First-principles data

We ran HSE06 hybrid DFT on the C–Si complex (Cᵢ–Si_C) in 4H-SiC (polytype: 4H, site: C (k), charge: +1, electron spin: 1/2, symmetry: ~Cs) (remark: this charge is never the stable one) and found that its summed spin population Σρ(C) is 0.76 electrons and its summed spin population Σρ(Si) is 0.24 electrons.